According to r2SCAN meta-GGA, a lithium interstitial in hexagonal NiS (remark: with one Ni atom pushed out of its site, with the framework broken) has a binding energy of a single interstitial Li atom of -0.04 eV. According to r2SCAN meta-GGA, interstitial Li in TiSiO4 [F-43m] has a binding energy of a single interstitial Li atom of 0.62 eV, an insertion voltage V_ins (one Li atom added) of 0.62 V, a ΔV on adding one Li atom of -106.1 Å³ and a change in total magnetization of the cell upon insertion of one Li atom of 1 Bohr magnetons.